Calculated properties

At the r2SCAN meta-GGA level, Pd5AuC2 (C2) (on the lattice of NiPd5C2) shows a mean distance to the nearest neighbour of 2.027 Å and a mean distance from the Au site to its 2 nearest neighbours of 2.094 Å.